Computed values

r2SCAN+rVV10 gives VSe2 (R3m) an atomic volume of 20.5 A^3/atom.
r²SCAN predicts that a neutral S vacancy in orthorhombic CdHo$_4$S$_2$ (Cmcm, orthorhombic) (S-rich conditions) has a formation enthalpy of 5.02 eV.
r²SCAN predicts that tetragonal Ge$_2$LaMn$_2$ (I4/mmm, tetragonal) has an atomic volume of 19.8 A^3/atom.
r²SCAN predicts that tetragonal Ca$_5$Pd$_2$Sb (I4/mcm, tetragonal) has a bulk modulus K of 40 GPa.
HSE06 gives BaLaCuS3 (Pnma) a calculated smallest direct gap of 1.91 eV and a calculated E$_g$^SOC of 1.90 eV.
r²SCAN gives the (011) orthorhombic Bi$_{16}$Mg$_7$O$_{48}$Pb surface (Fmmm, orthorhombic) a surface energy σ of 1.15 J/m2.
the study of a defect in HSE06 (with r2SCAN's lattice and size correction) gives Sb at the Si position in O$_4$SiZn$_2$-III a HSE06 acceptor ionisation energy of the defect, measured from the top of the valence band of 3.59 eV, a HSE06 trap depth of the deepest defect level, relative to the nearest band edge of 1.32 eV and an antimony donor binding energy below the conduction band edge with the HSE06 hybrid functional of 1.32 eV.
r2SCAN+rVV10 predicts that orthorhombic CaIn$_2$Se$_4$ (Cccm, orthorhombic) has an atomic volume of 27.3 A^3/atom.
r²SCAN gives the (110) surface of Y2Al3Si (Pmm2) a work function Φ of 4.00 eV.
r²SCAN predicts that hexagonal N$_2$SnY$_3$ (P6$_3$/mmc, hexagonal) has an atomic volume of 18.7 A^3/atom.
r²SCAN gives the (001) monoclinic ordered Ta$_{0.5}$Nb$_{2.5}$C$_2$ surface (C2/m, monoclinic) a work function Φ of 3.27 eV.
r2SCANh gives a neutral Te vacancy in ZnAlSbTe (R3m) a net magnetic moment of the vacancy supercell relative to the pristine supercell of 0.00 Bohr magnetons.